Simulation summary

Q: What does transition-state theory on rev-vdW-DF2//r²SCAN+rVV10 (no better than guessing on published processes) give for the initial uptake of tetrakis(dimethylamido)molybdenum with no inhibitor on model Cu native oxide (Cu₂O(100), [μ-OH] = 5.6 nm⁻²) vs. a-SiO₂ ([OH] = 4.1 nm⁻²) (precursor gas at 10 Pa) (remark: this method missed its lab check on sticking probabilities; first steps on ideal surfaces, not a film's selectivity; one patch of a glass that a learned potential made; the slab has a lower form; this approach missed its lab check on selectivity; uptake on SiO2 may be too high)?
A: The log10(rate on oxidised Cu / rate on SiO₂) at 150 °C is -2.5, the log10(rate on oxidised Cu / rate on SiO₂) at 250 °C is -3.4 and the log10(rate on oxidised Cu / rate on SiO₂) at 350 °C is -4.1.